Relaxed structures from a DFT study of interstitial O at the threading edge (a-type) dislocation in AlN (P63mc)

They can include metastable forms and reference structures, such as a clean host or a free molecule. Learned potentials proposed many of the starting structures, and made any amorphous part.

The defect in the dipole's cell (Al340N340O, charge +1, net moment 1 μB), relaxed in r2SCAN:
681
Lattice="26.4386 0 -0.0002 1.6211 26.9622 -0.0001 0 0 9.9566" pbc="T T T"
Al 25.106 16.358 0.011
Al 1.551 16.645 0.005
Al 26.355 19.29 0.027
Al 2.881 19.49 0.007
Al 27.448 22.067 0.017
Al 25.552 24.583 0.002
Al 23.564 18.889 0.074
Al 24.268 21.892 0.094
N 19.951 21.995 1.73
N 11.761 8.736 1.847
N 8.989 9.049 1.813
N 10.485 11.608 1.848
N 22.207 16.215 1.85
N 18.051 19.363 1.831
N 22.183 0.136 1.9
N 18.911 0.17 1.892
N 25.489 0.248 1.902
N 2.375 0.42 1.898
N 15.59 0.35 1.885
N 5.693 0.59 1.895
N 12.27 0.555 1.887
N 8.981 0.657 1.891
N 20.564 2.805 1.89
N 23.799 2.817 1.894
N 0.637 2.926 1.895
N 17.32 2.886 1.888
N 3.955 3.096 1.895
N 14.019 3.064 1.888
N 7.315 3.299 1.895
N 10.665 3.287 1.892
N 19.006 5.505 1.886
N 22.184 5.466 1.887
N 25.372 5.509 1.891
N 2.162 5.636 1.895
N 15.802 5.625 1.888
N 12.521 5.844 1.896
N 5.46 5.854 1.901
N 8.991 6.237 1.925
N 20.66 8.177 1.878
N 23.724 8.171 1.881
N 17.619 8.276 1.875
N 26.778 8.263 1.883
N 3.34 8.451 1.878
N 14.634 8.459 1.871
N 6.214 8.741 1.851
N 19.217 10.95 1.869
N 22.196 10.871 1.874
N 25.182 10.924 1.878
N 1.691 11.105 1.88
N 16.283 11.141 1.868
N 4.594 11.359 1.871
N 13.379 11.368 1.86
N 7.49 11.607 1.852
N 20.726 13.607 1.864
N 23.677 13.579 1.874
N 17.824 13.831 1.867
N 26.6 13.757 1.883
N 3.064 14.011 1.881
N 14.907 14.035 1.861
N 5.992 14.223 1.869
N 11.981 14.23 1.859
N 8.987 14.297 1.861
N 25.099 16.38 1.89
N 19.363 16.523 1.866
N 1.538 16.669 1.895
N 16.435 16.71 1.854
N 4.48 16.867 1.882
N 13.49 16.882 1.86
N 7.476 16.969 1.872
N 10.494 16.974 1.865
N 23.604 18.926 1.912
N 21.001 19.251 1.863
N 26.37 19.308 1.913
N 2.887 19.503 1.894
N 15.077 19.53 1.857
N 5.916 19.62 1.883
N 12.043 19.636 1.867
N 8.979 19.666 1.875
N 27.427 22.045 1.922
N 16.871 22.116 1.854
N 4.201 22.208 1.9
N 7.384 22.303 1.887
N 10.55 22.321 1.878
N 13.709 22.257 1.87
N 22.161 24.388 1.906
N 25.531 24.522 1.918
N 18.774 24.598 1.874
N 2.43 24.718 1.906
N 15.456 24.814 1.877
N 5.717 24.877 1.896
N 12.2 24.942 1.882
N 8.967 24.962 1.888
N 24.151 21.802 1.99
Al 19.455 18.339 2.439
Al 16.51 18.498 2.446
Al 18.374 21.122 2.399
Al 15.241 21.314 2.441
Al 20.414 23.703 2.443
Al 17.045 23.899 2.441
Al 18.929 1.992 2.466
Al 22.182 1.955 2.472
Al 25.459 2.051 2.476
Al 2.33 2.213 2.476
Al 15.634 2.157 2.463
Al 5.664 2.393 2.472
Al 12.306 2.363 2.465
Al 8.986 2.472 2.468
Al 20.586 4.609 2.471
Al 23.786 4.619 2.474
Al 0.575 4.72 2.477
Al 17.378 4.69 2.469
Al 3.85 4.883 2.478
Al 14.12 4.859 2.47
Al 7.214 5.09 2.494
Al 10.77 5.08 2.491
Al 19.107 7.303 2.473
Al 22.19 7.263 2.476
Al 25.281 7.304 2.479
Al 1.912 7.426 2.482
Al 16.055 7.422 2.473
Al 4.91 7.617 2.482
Al 13.067 7.612 2.474
Al 7.732 7.924 2.486
Al 10.242 7.917 2.482
Al 20.685 9.965 2.474
Al 23.704 9.959 2.479
Al 17.692 10.071 2.47
Al 26.71 10.053 2.481
Al 3.228 10.245 2.478
Al 14.75 10.26 2.466
Al 6.126 10.513 2.471
Al 11.85 10.512 2.463
Al 8.988 10.746 2.465
Al 22.195 12.644 2.477
Al 19.216 12.731 2.469
Al 25.186 12.7 2.484
Al 1.687 12.894 2.483
Al 16.298 12.94 2.463
Al 4.593 13.144 2.477
Al 13.384 13.155 2.462
Al 7.507 13.356 2.473
Al 10.469 13.357 2.468
Al 23.693 15.331 2.488
Al 20.709 15.366 2.471
Al 26.618 15.532 2.495
Al 17.829 15.629 2.456
Al 3.072 15.8 2.486
Al 14.909 15.826 2.458
Al 6.006 15.994 2.478
Al 11.968 16.002 2.464
Al 8.986 16.064 2.471
Al 22.201 17.923 2.483
Al 25.089 18.128 2.534
Al 1.48 18.46 2.499
Al 4.438 18.649 2.485
Al 7.46 18.748 2.474
Al 13.528 18.666 2.457
Al 10.503 18.754 2.466
Al 22.815 20.488 2.491
Al 25.919 21.051 2.52
Al 2.658 21.275 2.489
Al 5.822 21.401 2.476
Al 12.108 21.421 2.458
Al 8.971 21.45 2.467
Al 23.901 23.616 2.508
Al 27.264 23.829 2.49
Al 4.117 23.993 2.48
Al 13.791 24.047 2.454
Al 7.361 24.092 2.471
Al 10.575 24.112 2.464
Al 22.165 26.248 2.467
Al 25.484 26.335 2.481
Al 18.831 26.418 2.452
Al 2.375 26.51 2.479
Al 15.506 26.613 2.457
Al 5.689 26.671 2.473
Al 12.224 26.743 2.462
Al 8.969 26.762 2.468
N 7.7 7.831 4.337
N 10.274 7.826 4.335
N 11.846 10.483 4.345
N 8.988 10.717 4.322
N 7.514 13.337 4.348
N 10.46 13.338 4.343
N 20.696 15.338 4.348
N 17.815 15.602 4.343
N 14.9 15.809 4.349
N 11.96 15.988 4.35
N 22.212 17.863 4.34
N 19.439 18.29 4.324
N 16.518 18.49 4.342
N 18.42 21.132 4.315
N 18.928 2.01 4.378
N 22.182 1.969 4.384
N 25.459 2.072 4.385
N 2.329 2.24 4.385
N 15.631 2.185 4.374
N 5.668 2.419 4.387
N 12.303 2.388 4.38
N 8.987 2.494 4.383
N 20.588 4.619 4.375
N 23.785 4.631 4.378
N 0.571 4.737 4.38
N 17.383 4.703 4.374
N 3.845 4.905 4.383
N 14.125 4.879 4.377
N 7.229 5.122 4.389
N 10.756 5.111 4.385
N 19.112 7.3 4.365
N 22.191 7.264 4.369
N 25.276 7.305 4.37
N 1.897 7.419 4.368
N 16.07 7.411 4.361
N 4.877 7.593 4.36
N 13.099 7.586 4.354
N 20.683 9.957 4.362
N 23.706 9.952 4.367
N 26.715 10.042 4.368
N 17.686 10.055 4.358
N 3.231 10.228 4.366
N 14.745 10.239 4.355
N 6.129 10.485 4.351
N 22.194 12.633 4.362
N 19.202 12.711 4.353
N 25.197 12.686 4.368
N 1.697 12.881 4.372
N 16.283 12.917 4.352
N 4.605 13.125 4.364
N 13.37 13.134 4.351
N 23.701 15.309 4.365
N 26.616 15.529 4.381
N 3.075 15.785 4.375
N 6.01 15.982 4.363
N 8.985 16.054 4.354
N 25.042 18.143 4.406
N 1.454 18.449 4.392
N 4.427 18.642 4.379
N 7.456 18.745 4.368
N 10.502 18.749 4.359
N 13.53 18.658 4.351
N 22.641 20.574 4.397
N 25.851 21.062 4.436
N 2.631 21.281 4.401
N 15.258 21.316 4.351
N 5.813 21.409 4.383
N 12.114 21.425 4.363
N 8.97 21.457 4.371
N 23.876 23.623 4.425
N 20.399 23.703 4.352
N 27.248 23.847 4.404
N 17.058 23.919 4.362
N 4.109 24.012 4.391
N 7.36 24.109 4.381
N 10.577 24.126 4.373
N 13.797 24.061 4.366
N 22.158 26.257 4.389
N 25.479 26.353 4.395
N 2.372 26.536 4.391
N 18.827 26.452 4.365
N 15.506 26.638 4.372
N 5.689 26.696 4.386
N 8.97 26.783 4.38
N 12.224 26.763 4.375
Al 14.014 3.094 4.949
Al 7.315 3.326 4.949
Al 10.662 3.315 4.945
Al 15.81 5.636 4.947
Al 5.447 5.864 4.936
Al 12.53 5.853 4.93
Al 8.986 6.294 4.854
Al 11.756 8.7 4.947
Al 8.989 8.989 4.935
Al 17.803 13.796 4.949
Al 19.341 16.461 4.94
Al 16.422 16.686 4.947
Al 20.996 19.052 4.936
Al 18.061 19.348 4.937
Al 15.076 19.519 4.943
Al 16.863 22.131 4.943
Al 13.709 22.265 4.948
Al 15.445 24.842 4.948
Al 18.905 0.21 4.954
Al 22.185 0.168 4.963
Al 25.495 0.282 4.966
Al 15.577 0.395 4.951
Al 2.379 0.452 4.965
Al 5.695 0.616 4.959
Al 12.263 0.583 4.95
Al 8.979 0.679 4.953
Al 20.565 2.829 4.958
Al 23.803 2.842 4.961
Al 17.316 2.914 4.952
Al 0.639 2.954 4.961
Al 3.955 3.124 4.958
Al 19.01 5.516 4.954
Al 22.185 5.478 4.958
Al 25.37 5.522 4.959
Al 2.153 5.649 4.955
Al 20.661 8.172 4.96
Al 23.724 8.168 4.964
Al 17.62 8.266 4.957
Al 26.777 8.257 4.965
Al 3.335 8.437 4.964
Al 14.638 8.441 4.954
Al 6.219 8.705 4.952
Al 19.207 10.929 4.96
Al 22.195 10.856 4.966
Al 25.19 10.909 4.971
Al 1.702 11.088 4.969
Al 16.269 11.116 4.953
Al 4.608 11.335 4.963
Al 13.365 11.342 4.952
Al 7.503 11.577 4.956
Al 10.473 11.578 4.952
Al 20.713 13.575 4.963
Al 23.685 13.552 4.976
Al 26.613 13.74 4.977
Al 3.082 13.987 4.971
Al 14.888 14.009 4.951
Al 6.007 14.201 4.964
Al 11.965 14.207 4.953
Al 8.986 14.279 4.956
Al 22.204 16.163 4.982
Al 25.092 16.365 4.996
Al 1.547 16.646 4.984
Al 4.488 16.848 4.974
Al 13.478 16.864 4.951
Al 7.478 16.957 4.964
Al 10.488 16.962 4.956
Al 23.521 18.965 4.992
Al 26.343 19.292 5.012
Al 2.874 19.49 4.988
Al 5.911 19.615 4.972
Al 12.041 19.63 4.953
Al 8.978 19.663 4.961
Al 24.08 21.806 4.986
Al 19.882 22.064 5.035
Al 27.412 22.061 4.99
Al 4.196 22.22 4.976
Al 7.383 22.313 4.965
Al 10.55 22.329 4.956
Al 22.163 24.436 4.971
Al 25.536 24.556 4.982
Al 2.433 24.748 4.975
Al 18.736 24.68 4.953
Al 5.72 24.9 4.967
Al 8.968 24.98 4.958
Al 12.197 24.96 4.952
O 20.84 18.844 6.713
N 14.632 8.457 6.848
N 6.214 8.742 6.83
N 11.76 8.736 6.825
N 8.988 9.049 6.791
N 19.216 10.944 6.847
N 16.279 11.133 6.845
N 4.592 11.361 6.849
N 13.378 11.367 6.839
N 7.49 11.608 6.83
N 10.484 11.608 6.826
N 20.723 13.594 6.841
N 17.812 13.807 6.84
N 14.905 14.034 6.841
N 5.99 14.223 6.847
N 11.979 14.23 6.837
N 8.985 14.297 6.839
N 22.197 16.207 6.843
N 19.323 16.447 6.829
N 16.43 16.707 6.837
N 13.486 16.884 6.838
N 10.491 16.974 6.843
N 18.054 19.357 6.816
N 15.069 19.534 6.831
N 12.039 19.636 6.844
N 19.976 21.943 6.804
N 16.865 22.11 6.836
N 13.707 22.257 6.848
N 22.18 0.137 6.879
N 18.908 0.178 6.871
N 25.49 0.252 6.879
N 2.376 0.421 6.876
N 15.586 0.362 6.863
N 5.693 0.59 6.873
N 12.268 0.557 6.865
N 8.98 0.658 6.87
N 20.564 2.807 6.868
N 23.799 2.818 6.872
N 0.638 2.927 6.873
N 17.319 2.889 6.867
N 3.955 3.097 6.873
N 14.017 3.067 6.866
N 7.315 3.3 6.873
N 10.664 3.287 6.87
N 19.006 5.506 6.864
N 22.184 5.467 6.865
N 25.372 5.509 6.869
N 2.162 5.637 6.873
N 15.801 5.626 6.867
N 12.52 5.845 6.874
N 5.46 5.855 6.88
N 8.991 6.237 6.904
N 20.661 8.175 6.856
N 23.724 8.171 6.86
N 17.619 8.274 6.853
N 26.778 8.264 6.861
N 3.339 8.453 6.856
N 22.196 10.869 6.852
N 25.181 10.926 6.857
N 1.688 11.111 6.858
N 23.675 13.579 6.853
N 26.591 13.772 6.863
N 3.061 14.014 6.86
N 25.068 16.414 6.871
N 1.527 16.675 6.872
N 4.474 16.867 6.86
N 7.472 16.969 6.851
N 23.466 19.042 6.873
N 26.33 19.321 6.894
N 2.869 19.501 6.874
N 5.909 19.619 6.862
N 8.976 19.666 6.853
N 24.148 21.832 6.909
N 27.43 22.052 6.892
N 4.2 22.208 6.876
N 7.383 22.303 6.865
N 10.549 22.321 6.857
N 22.155 24.393 6.889
N 25.537 24.531 6.896
N 18.756 24.637 6.856
N 2.432 24.721 6.883
N 15.453 24.816 6.855
N 5.717 24.877 6.874
N 12.199 24.942 6.86
N 8.966 24.962 6.867
Al 18.928 1.995 7.445
Al 15.631 2.162 7.444
Al 12.306 2.364 7.444
Al 8.986 2.472 7.447
Al 20.586 4.61 7.45
Al 17.378 4.691 7.447
Al 14.119 4.861 7.449
Al 17.69 10.067 7.449
Al 14.747 10.256 7.445
Al 6.125 10.514 7.449
Al 11.849 10.512 7.442
Al 8.987 10.746 7.443
Al 19.211 12.722 7.447
Al 16.289 12.928 7.442
Al 13.381 13.155 7.441
Al 10.467 13.358 7.446
Al 17.8 15.589 7.439
Al 14.901 15.825 7.437
Al 11.964 16.003 7.443
Al 8.984 16.065 7.449
Al 19.343 18.207 7.428
Al 16.493 18.503 7.424
Al 13.523 18.667 7.436
Al 10.5 18.754 7.444
Al 18.403 21.134 7.403
Al 15.241 21.316 7.426
Al 12.107 21.421 7.437
Al 8.97 21.45 7.446
Al 20.381 23.659 7.411
Al 17.049 23.901 7.421
Al 13.791 24.048 7.434
Al 7.361 24.092 7.449
Al 10.575 24.112 7.442
Al 22.156 26.246 7.447
Al 18.825 26.426 7.442
Al 15.506 26.615 7.437
Al 12.224 26.744 7.441
Al 8.968 26.762 7.446
Al 22.18 1.955 7.45
Al 25.46 2.053 7.454
Al 2.331 2.214 7.454
Al 5.664 2.393 7.451
Al 23.786 4.619 7.453
Al 0.575 4.72 7.455
Al 3.851 4.884 7.456
Al 7.214 5.091 7.472
Al 10.769 5.08 7.47
Al 19.106 7.303 7.452
Al 22.19 7.263 7.454
Al 25.281 7.305 7.457
Al 1.912 7.427 7.46
Al 16.054 7.421 7.451
Al 4.909 7.618 7.46
Al 13.066 7.612 7.453
Al 7.731 7.924 7.464
Al 10.241 7.917 7.46
Al 20.685 9.963 7.453
Al 23.705 9.958 7.457
Al 26.71 10.055 7.46
Al 3.226 10.248 7.456
Al 22.195 12.64 7.456
Al 25.184 12.703 7.463
Al 1.681 12.902 7.46
Al 4.59 13.146 7.455
Al 7.505 13.356 7.451
Al 20.696 15.346 7.452
Al 23.686 15.33 7.472
Al 26.599 15.554 7.47
Al 3.063 15.803 7.464
Al 6.001 15.995 7.456
Al 22.171 17.913 7.471
Al 25.005 18.182 7.483
Al 1.451 18.463 7.479
Al 4.427 18.649 7.462
Al 7.456 18.748 7.452
Al 25.92 21.08 7.478
Al 2.657 21.277 7.464
Al 5.821 21.401 7.454
Al 23.908 23.634 7.467
Al 27.267 23.835 7.466
Al 4.117 23.994 7.457
Al 25.485 26.342 7.455
Al 2.376 26.512 7.456
Al 5.689 26.672 7.451
Al 22.893 20.652 7.645
N 21.527 20.718 9.084
N 19.112 7.3 9.344
N 22.191 7.264 9.347
N 25.276 7.306 9.349
N 1.897 7.42 9.347
N 16.07 7.41 9.34
N 4.878 7.593 9.338
N 13.099 7.585 9.332
N 7.7 7.832 9.315
N 10.273 7.826 9.313
N 20.683 9.957 9.341
N 23.706 9.953 9.345
N 26.714 10.043 9.346
N 17.686 10.055 9.337
N 3.232 10.227 9.344
N 14.744 10.237 9.334
N 6.129 10.485 9.329
N 11.846 10.483 9.323
N 8.988 10.716 9.3
N 22.194 12.635 9.34
N 19.203 12.712 9.333
N 25.194 12.69 9.347
N 1.699 12.879 9.348
N 16.281 12.912 9.333
N 4.605 13.124 9.342
N 13.369 13.133 9.329
N 7.514 13.337 9.326
N 10.46 13.338 9.321
N 20.694 15.343 9.328
N 23.696 15.321 9.346
N 17.807 15.588 9.33
N 14.896 15.807 9.327
N 6.011 15.981 9.341
N 11.959 15.988 9.328
N 8.985 16.053 9.333
N 22.188 17.916 9.321
N 19.405 18.238 9.298
N 16.506 18.486 9.316
N 7.458 18.745 9.345
N 10.502 18.749 9.337
N 13.528 18.658 9.33
N 18.429 21.123 9.311
N 15.264 21.316 9.336
N 12.116 21.425 9.342
N 8.972 21.457 9.35
N 20.408 23.713 9.332
N 17.062 23.916 9.339
N 13.798 24.061 9.345
N 18.927 2.008 9.358
N 22.182 1.973 9.362
N 25.461 2.077 9.363
N 2.331 2.242 9.363
N 15.633 2.18 9.355
N 5.668 2.42 9.365
N 12.304 2.386 9.359
N 8.987 2.494 9.362
N 20.587 4.619 9.354
N 23.785 4.633 9.356
N 0.571 4.738 9.358
N 17.383 4.702 9.353
N 3.845 4.905 9.362
N 14.126 4.877 9.356
N 7.229 5.122 9.367
N 10.756 5.11 9.363
N 26.624 15.523 9.354
N 3.078 15.784 9.353
N 25.06 18.13 9.353
N 1.462 18.447 9.368
N 4.431 18.641 9.355
N 25.913 21.08 9.409
N 2.649 21.283 9.377
N 5.818 21.409 9.361
N 23.909 23.644 9.4
N 27.259 23.854 9.384
N 4.113 24.014 9.369
N 7.361 24.109 9.359
N 10.578 24.126 9.351
N 22.163 26.264 9.369
N 18.829 26.439 9.357
N 25.487 26.37 9.371
N 2.375 26.54 9.369
N 15.507 26.635 9.351
N 5.691 26.698 9.364
N 8.971 26.783 9.359
N 12.225 26.763 9.354
N 23.041 20.618 9.516
Al 8.986 6.294 9.832
Al 20.146 21.897 9.77
Al 18.905 0.205 9.93
Al 22.187 0.173 9.939
Al 25.499 0.29 9.945
Al 15.582 0.385 9.927
Al 2.381 0.455 9.943
Al 5.696 0.616 9.937
Al 12.265 0.581 9.928
Al 8.98 0.679 9.931
Al 20.564 2.828 9.936
Al 23.804 2.844 9.939
Al 17.316 2.912 9.93
Al 0.641 2.956 9.939
Al 3.956 3.125 9.936
Al 14.016 3.091 9.927
Al 7.316 3.326 9.927
Al 10.663 3.314 9.923
Al 19.01 5.516 9.933
Al 22.185 5.478 9.937
Al 25.371 5.523 9.937
Al 15.81 5.636 9.926
Al 2.154 5.65 9.933
Al 5.447 5.864 9.914
Al 12.531 5.852 9.909
Al 20.661 8.172 9.939
Al 23.724 8.169 9.942
Al 17.621 8.266 9.935
Al 26.777 8.258 9.943
Al 3.335 8.437 9.942
Al 14.638 8.44 9.933
Al 6.219 8.705 9.93
Al 11.756 8.699 9.925
Al 8.989 8.989 9.913
Al 19.208 10.93 9.938
Al 22.195 10.858 9.945
Al 25.189 10.911 9.949
Al 1.703 11.087 9.947
Al 16.269 11.114 9.933
Al 4.608 11.335 9.941
Al 13.364 11.341 9.931
Al 7.503 11.577 9.934
Al 10.473 11.578 9.931
Al 20.714 13.579 9.944
Al 17.8 13.79 9.933
Al 3.083 13.986 9.948
Al 14.887 14.008 9.929
Al 6.007 14.201 9.942
Al 11.965 14.207 9.932
Al 8.987 14.279 9.935
Al 22.197 16.19 9.948
Al 19.33 16.451 9.934
Al 16.418 16.684 9.923
Al 13.477 16.864 9.93
Al 7.479 16.957 9.942
Al 10.488 16.962 9.935
Al 20.918 19.09 9.928
Al 18.052 19.347 9.904
Al 15.075 19.521 9.925
Al 5.914 19.615 9.95
Al 12.041 19.631 9.932
Al 8.979 19.663 9.94
Al 16.898 22.122 9.906
Al 7.386 22.314 9.943
Al 10.552 22.329 9.934
Al 13.715 22.264 9.925
Al 22.161 24.438 9.931
Al 18.769 24.634 9.91
Al 15.454 24.836 9.922
Al 5.722 24.902 9.945
Al 8.969 24.981 9.937
Al 12.199 24.96 9.93
Al 23.683 13.559 9.955
Al 26.616 13.737 9.954
Al 4.49 16.848 9.951
Al 4.206 22.222 9.955
Al 2.439 24.754 9.954
